[HSE06] cubic ordered Mg0.25Zn0.75Se (No. 215), (110) face, Zn2Se2-terminated, with MgZnSe2 beneath, from the bulk band edges: electron affinity (EA) = 4.0 eV
[HSE06] monoclinic BaSc4Si5O17 (No. 11), (001) face, terminated by 2 O, with Ba (out of BaO2), 2 O, 2 Si, Sc2O2, 2 O, 2 O (out of BaO2) and Si beneath, from the bulk band edges: electron affinity (EA) = 1.8 eV
[r²SCAN] tetragonal Ag2AlBSe4 (No. 82), (102) face, terminated by 2 Se, with Ag2AlBSe beneath, from the bulk band edges: electron affinity (EA) = 4.0 eV
[HSE06] monoclinic SrTaF7 (No. 11), (10-1) face, F-terminated, with 2 F, F, Ta, Sr and 2 F beneath, from the bulk band edges: electron affinity (EA) = 3.2 eV
[r2SCAN+rVV10] monoclinic SbAsTe3 (No. 12), (001) face, As-terminated, with Te beneath, from the bulk band edges: electron affinity (EA) = 4.4 eV
[HSE06] SmFe3(BO3)4 (R32), (11-23) surface, ending in O over 2 O and B, from the bulk band edges (remark: 4f levels left out): electron affinity (EA) = 3.9 eV
[HSE06] orthorhombic InAsS3 (No. 62), (001) face, S-terminated, with As beneath, from the bulk band edges: electron affinity (EA) = 4.9 eV
[HSE06] ZnCoPdO4 (Imma), (101) surface, ending in half a plane of Co over Zn, from the bulk band edges: electron affinity (EA) = 3.6 eV